{"formula": "unsupported (001) nanosheet comprising 6 cationic layers of t-HfO2 (P42/nmc)", "case": "indexed with a = 3.6 Å, b = 3.6 Å, c = 5.2 Å, (1×2) surface cell, unpassivated", "xc": "r²SCAN+rVV10", "remark": "not checked against measurements; it may have no barrier to the lower form; only metastable", "surface energy per unit area (mean of both faces) [J/m²]": 1.77, "total energy relative to the bulk m-phase (P21/c) [meV per cation]": 596.8, "E_rel with respect to the lowest minimum located for this film [meV per cation]": 27, "abs(E_vac(top face) − E_vac(bottom face)) [eV]": 0.00}
{"formula": "freestanding (010)-oriented monoclinic Hf0.5Zr0.5O2 (P21/c) thin film with a thickness of 6 cation layers", "case": "alternating Hf and Zr planes, 2 O adsorbed as peroxide on each surface per 27 Å² cell", "xc": "r²SCAN+rVV10", "remark": "not checked against measurements", "surface energy per unit area (mean of both faces, relative to the crystal and free O2 at 0 K) [J/m²]": 1.62, "relative energy (references: bulk monoclinic P21/c and free O2, 0 K) [meV per cation]": 446.7, "adsorption energy per O atom as peroxide, relative to the bare film and O2 (negative if favorable) [eV]": -0.059, "abs(E_vac(top face) − E_vac(bottom face)) [eV]": 0.02, "ionization energy shift with respect to the bare film (referenced to the bulk band edge, average of both faces) [eV]": 0.02}